Calculated properties

compound & system & functional & remark & result \\
\hline
O₂ adsorbate on a fluorinated m-HfO₂(-111) slab, 18.3 F atoms/nm² & not dissociated, surface concentration 0.76E14 cm-2 & rev-vdW-DF2//r2SCAN+rVV10 & not checked against measurements; the surface is metastable, as it has a lower form & adsorption energy (negative if bound) -0.10 eV \\
PH₃-adsorbed α-cristobalite SiO₂ (101) surface, 4.9 single silanol groups/nm² & not dissociated, surface concentration 0.61E14 cm-2 & r2SCAN+rVV10 & this method missed its lab check & adsorption energy (negative if bound) -0.33 eV \\
GaEt3 adsorbed on β-Si3N4(0001) with 6.0 NH2 and 6.0 NH per nm² & not dissociated, surface concentration 0.67E14 cm-2 & r2SCAN+rVV10 & not checked against measurements & adsorption energy (negative if bound) -1.21 eV \\
C₂H₆/Ir(211) & - & rev-vdW-DF2 & this method missed its lab check & adsorption energy (negative if bound) -0.39 eV; formation energy (against CH4(g) and H2(g)) 0.32 eV \\
CH3OH adsorbed on Ru/Si-terminated CsCl-type RuSi(110) & - & r2SCAN+rVV10//rev-vdW-DF2 & the same calculation in rev-vdW-DF2 missed its lab check & adsorption energy (negative if bound) -0.71 eV; formation energy (against CH4(g), H2O(g) and H2(g)) 0.57 eV \\
CHCCHCHCCH/W(110) & - & rev-vdW-DF2 & this method missed its lab check & adsorption energy (negative if bound) -8.61 eV; formation energy (against CH4(g) and H2(g)) 2.79 eV \\
cyclic C(CH₂CH₃)CH₂CH₂CH₂CH adsorbed on the Ru(10-11) surface & - & r2SCAN+rVV10//rev-vdW-DF2 & the same calculation in rev-vdW-DF2 missed its lab check & adsorption energy (negative if bound) -2.05 eV; formation energy (against CH4(g) and H2(g)) 4.60 eV \\
H₂ on Si₀.₅Ge₀.₅(100)-(2×1):H, one H on every dimer atom & not dissociated, surface concentration 0.82E14 cm-2 & r2SCAN+rVV10 & not checked against measurements; has an imaginary mode, so may not be a minimum; one random arrangement of the alloy & adsorption energy (negative if bound) -0.05 eV \\
MoO2I2 adsorbed on Mo(110) precovered with 8.9 C per nm² & 1.12 nm² cell & optB88-vdW//rev-vdW-DF2 & the same calculation in rev-vdW-DF2 missed its lab check on clean surfaces; the surface itself rearranges; the layer rearranges into a higher form than its reference, and a lower one may exist; it may split as it lands; the layer has a lower arrangement that the search missed; may include a further rebuilding of the surface & adsorption energy (negative if bound) -6.73 eV \\
atomic O adsorbed on bare diamond(100), with symmetric dimers (2×1) & coverage 0.99 per nm² & rev-vdW-DF2//r2SCAN+rVV10 & the same calculation in r2SCAN+rVV10 missed its lab check & adsorption energy (negative if bound) -5.26 eV; adsorption energy (against half a free O2 molecule) -2.18 eV \\
CH3Cl adsorbed on Al/Rh-terminated RhAl(110) & - & rev-vdW-DF2 & this method missed its lab check & adsorption energy (negative if bound) -0.48 eV; formation energy (against CH4(g), HCl(g) and H2(g)) 0.37 eV \\
SiH3(NMe2) adsorbed on hydroxylated wurtzite ZnO(0001), with 5.6 bridging OH per nm² & not dissociated, surface concentration 0.92E14 cm-2 & r2SCAN+rVV10 & not checked against measurements; the slab has an unscreened polarization field; a bond of the surface opens & adsorption energy (negative if bound) -1.84 eV \\
SiMe4 adsorbed on Si(111), with one CH3 on each top Si atom & not dissociated, surface concentration 0.87E14 cm-2 & r2SCAN+rVV10 & not checked against measurements & adsorption energy (negative if bound) -0.28 eV \\
SiHMe3 adsorbed on hydroxylated monoclinic ZrO2(-111), with 4.5 bridging OH per nm² & not dissociated, surface concentration 0.75E14 cm-2 & r2SCAN+rVV10 & not checked against measurements & adsorption energy (negative if bound) -0.70 eV \\
SiCl3CH3 adsorbed on Si-terminated PtSi(011) (axes b < a < c) & - & RPBE//rev-vdW-DF2 & the same calculation in rev-vdW-DF2 missed its lab check & adsorption energy (negative if bound) 0.22 eV; formation energy (against CH4(g), SiH4(g), HCl(g) and H2(g)) -1.74 eV \\
HF adsorbed on AlN(0001), with three F for every four top Al atoms & coverage 1.00 per nm², intact & HSE06-D3//r2SCAN+rVV10 & not checked against measurements; partly dissociated, with a bond stretched by over 18%; the slab has an unscreened polarization field; a bond of the surface opens & adsorption energy (negative if bound) -1.58 eV \\
cyclo[CH2CH2CH2CHCH] adsorbed on Mo/Si-terminated tetragonal MoSi2(110) & - & RPBE//rev-vdW-DF2 & the same calculation in rev-vdW-DF2 missed its lab check & adsorption energy (negative if bound) 0.13 eV; formation energy (against CH4(g) and H2(g)) 5.50 eV \\
BuPO3H2 adsorbed on bare Co(0001) & not dissociated, surface concentration 0.68E14 cm-2 & vdW-DF2 & the same calculation in r2SCAN+rVV10 missed its lab check & adsorption energy (negative if bound) -0.85 eV \\
OH adsorbed on hydroxylated bixbyite In2O3(111), with 3.4 bridging OH per nm² & coverage 0.56 per nm², intact & RPBE-D3//r2SCAN+rVV10 & not checked against measurements; a bond of the surface opens & adsorption energy (negative if bound) -1.06 eV \\
Al(Me-amd)(C₂H₅)₂* on mixed Al/Sc-terminated Al₃Sc(111) & Me-amd: N,N'-dimethylacetamidinate & optB88-vdW//rev-vdW-DF2 & the same calculation in rev-vdW-DF2 missed its lab check & adsorption energy (negative if bound) -1.53 eV; formation energy (against Al(s), CH4(g), NH3(g) and H2(g)) 4.29 eV \\
pyridine adsorbed on TiN(111), with a full layer of O in the places of the next N & not dissociated, surface concentration 1.08E14 cm-2 & RPA@PBEsol//r2SCAN+rVV10 & not checked against measurements; an idealized termination; a bond of the surface opens & adsorption energy (negative if bound) -0.68 eV \\
SiMe2Cl2 adsorbed on hydroxylated α-Al2O3(0001), with 15.3 bridging OH per nm² & not dissociated, surface concentration 0.73E14 cm-2 & ωB97M-V//r2SCAN+rVV10 & not checked against measurements & adsorption energy (negative if bound) -0.57 eV \\
H₂O/NiO(100), clean surface & not dissociated, surface concentration 0.73E14 cm-2 & rev-vdW-DF2//r2SCAN+rVV10 & not checked against measurements; no Hubbard U & adsorption energy (negative if bound) -0.60 eV \\
O₂ adsorbed on the clean Cu(100) surface & not dissociated, surface concentration 0.99E14 cm-2 & r2SCAN+rVV10 & this method missed its lab check & adsorption energy (negative if bound) -2.05 eV \\
acetylacetone (enol) adsorbed on bare rutile TiO2(110) & not dissociated, surface concentration 0.87E14 cm-2 & HSE06-D3//r2SCAN+rVV10 & depends on the slab's thickness; at best metastable, as a reacted form is lower in r2SCAN+rVV10 & adsorption energy (negative if bound) -1.70 eV \\
CH3F adsorbed on Rh(211) & - & r2SCAN+rVV10//rev-vdW-DF2 & the same calculation in rev-vdW-DF2 missed its lab check; the slab's lower magnetic state isn't used & adsorption energy (negative if bound) -0.49 eV; formation energy (against CH4(g), HF(g) and H2(g)) 0.71 eV \\
Hf(NMe2)4 adsorbed on Ge(100)-(2×1), with one OH and one H on each dimer, and every OH on the same side of the row & coverage 0.78 per nm², intact & r2SCAN+rVV10 & not checked against measurements; at best metastable, as a reacted form is lower in r2SCAN+rVV10 & adsorption energy (negative if bound) -1.31 eV \\
AlH₃(N(CH₃)₃) on RuAl(100), Al termination & - & rev-vdW-DF2 & this method missed its lab check & adsorption energy (negative if bound) -2.11 eV; formation energy (against Al(s), CH4(g), NH3(g) and H2(g)) 0.50 eV \\
CF₃COOH/Cu₂O(111), clean surface & not dissociated, surface concentration 0.81E14 cm-2 & HSE06-D3//r2SCAN+rVV10 & not checked against measurements; at best metastable, as a reacted form is lower in r2SCAN+rVV10 & adsorption energy (negative if bound) -0.81 eV \\
Br₂ adsorbed on monolayer MoS₂ (freestanding) & not dissociated, surface concentration 0.72E14 cm-2 & r2SCAN+rVV10 & not checked against measurements & adsorption energy (negative if bound) -0.37 eV \\